First-principles data

Q: What does GFN1-xTB (tight binding) give for Pt$_{3}$S$_{8}$ (R-3)?
A: The density of states within about 0.4 eV of the Fermi level is 0.450 states/eV per atom and the highest zone-centre vibration of the computed cell is 557.8 cm⁻¹.

Task: estimate the LDA result for ZnTl$_{2}$GeS$_{4}$ (I-42m).
Answer: volume 22.1 Å³/atom